Computed values

r2SCAN+rVV10//rev-vdW-DF2 gives CF3C(O)2CHC(CF3)O adsorbed on the Ru(0001) surface (remark: the same calculation in rev-vdW-DF2 missed its lab check) a formation energy referenced to gas-phase H2O, CH4, HF and H2 of 8.49 eV.

optB88-vdW//rev-vdW-DF2 predicts that Ru(Me-amd)2 adsorbed on Al-terminated RuAl(100) (Me-amd: N,N'-dimethylacetamidinate) (remark: the same calculation in rev-vdW-DF2 missed its lab check) has a formation energy taking Ru(s), CH4(g), NH3(g) and H2(g) as the reference states of 6.21 eV.

HSE gives interstitial H in amorphous In2O3 (mean over 3 sites with 3 In around the site, Fermi level at the conduction band minimum, against ½H2) (remark: a learned potential made the glass; not checked against measurements) an E_form at charge -1 (only hydride sites included at charge -1) of 1.59 eV.

HISS predicts that interstitial chlorine in amorphous indium gallium oxide (In:Ga = 1:5) (at a site where it rests at charge -1 as a chloride ion, with Cl bonded to Ga at 2.33 Å, Ga at 2.67 Å, Fermi level at the conduction band minimum, against ½Cl2) (remark: a learned potential made the glass; not checked against measurements; one site in one model) has an energy required to form the defect in charge state -1 of -1.56 eV.

r2SCAN+rVV10//rev-vdW-DF2 predicts that Ti(CH3CH(CH3)O)2(NH2) adsorbed on N/Ti-terminated TiN(100) (remark: the same calculation in rev-vdW-DF2 missed its lab check) has a formation energy with Ti(s), CH4(g), H2O(g), NH3(g) and H2(g) as reference species of -0.64 eV.

r2SCAN+rVV10//rev-vdW-DF2 predicts that MoH2 adsorbed on Mo(110) (remark: the same calculation in rev-vdW-DF2 missed its lab check) has a ΔE_form with Mo(s) and H2(g) as reference states of -0.21 eV.

rev-vdW-DF2 gives Al(CH3)3I adsorbed on the Cu(111) surface (remark: this method missed its lab check; an adsorbate has partly split) a formation energy taking Al(s), CH4(g), HI(g) and H2(g) as the reference states of -0.22 eV.

RPBE//rev-vdW-DF2 gives a CH3NC adsorbate on γ-phase TiAl(110) with Al termination (remark: the same calculation in rev-vdW-DF2 missed its lab check) a reaction energy to form it from the gases CH4, NH3 and H2 of 2.95 eV.

optB88-vdW//rev-vdW-DF2 gives Rh(cyclo[CH2CH2CHCHCH2CHCHCH])Cp adsorbed on Rh(111) (remark: the same calculation in rev-vdW-DF2 missed its lab check; a bond is so stretched that an adsorbate may be little more than its pieces) a formation energy relative to Rh(s), CH4(g) and H2(g) of 11.41 eV.

HSE06 (relaxed in HSE06) gives interstitial fluorine in amorphous indium gallium oxide (In:Ga = 2:1) (at a site where it rests at charge -1 as a fluoride ion, with F bonded to Ga at 1.98 Å, In at 2.30 Å, Fermi level at the conduction band minimum, against ½F2) (remark: a learned potential made the glass; not checked against measurements; one site in one model; the glass itself moved as HSE06 relaxed it) an energy required to form the defect in charge state -1 of -2.83 eV.

rev-vdW-DF2 gives OH adsorbed on Si-terminated ZrSi2(021) (axes c < a < b) (remark: this method missed its lab check) a formation energy relative to H2O(g) and H2(g) of -1.46 eV.

HISS predicts that O vacancy near the amorphous SiO2/amorphous InGaZnO4 interface (6.3 Å into the amorphous InGaZnO4 from interface 2, at a site bonded to 2 In + 2 Zn, Fermi level at the VBM of amorphous InGaZnO4, against O2 molecules) (remark: one site in one model; not converged with the cell's size; an unsure charge correction; a lower structure may be missing; not checked against measurements) has a formation energy of the +2 charge state of -3.34 eV.